With r2SCAN+rVV10, we obtain for a surface Si atom (bonded to 2 Si and 4 Ti, and to S of the adsorbate; 0.1 Å below the adsorbate-free surface's top heavy atom) beside adsorbed atomic S on TiSi₂(001) (Strukturbericht C54, clean surface) (surface coverage 0.64 nm⁻²) (remark: the thin slab distorts; the surface is metastable, as it has a lower form) a minimum bond distance r_min(Si–Si) of 2.41 Å, a largest bond length d(Si–Si) of 2.44 Å, a minimum Si–Ti bond length of 2.54 Å, a largest bonded Si–Ti distance of 3.05 Å and a distance from surface Si to the bonded S atom of the adsorbate of 2.23 Å.
Calculations on a surface Si atom (bonded to 3 Si, and to O of the adsorbate; level with the adsorbate-free surface's top heavy atom) beside reacted CF3COOH (turned into C2H2F3O2 (with H from the slab, on Si)) on (111) face of silicon whose topmost atoms each carry a single hydrogen atom (surface coverage 0.87 nm⁻²) with r2SCAN+rVV10 (remark: other products may be lower) yield a minimum bond distance r_min(Si–Si) of 2.34 Å, a largest bond length d(Si–Si) of 2.35 Å and a distance from surface Si to the bonded O atom of the adsorbate of 1.68 Å.